Computed values

According to SCAN, WTiO5 [I4mm] (remark: doubtful) has a hole mass (harmonic mean over directions) of 1.459 m_e.